crystal & case & method & remark & result \\
\hline
bare (110) face of GaAs & Pt atom (bonded to 4 C, and to As of the surface) of intact adsorbed Pt(MeCp)Me3, coverage 0.74 per nm² & HSE06 ΔSCF on r²SCAN+rVV10 geometries & not checked against measurements; partly dissociated, with a bond stretched by over 18%; less sure for a transition metal in a compound & core-level Pt 4f7/2 binding-energy shift (relative to Pt bonded to 8 C in gaseous Pt(MeCp)Me3) -0.67 eV \\
pristine cobalt (0001) substrate & Pt atom (bonded to 7 C) of intact adsorbed Pt(MeCp)Me3, coverage 1.19 per nm² & RPBE ΔSCF on r²SCAN+rVV10 geometries & not checked against measurements; at best metastable, as a reacted form is lower; a charge-transfer final state, so the main line may lie higher; less sure for a transition metal in a compound & core-level Pt 4f7/2 binding-energy shift (relative to Pt bonded to 8 C in gaseous Pt(MeCp)Me3, after adding the adsorbate-free surface's work function) -0.72 eV \\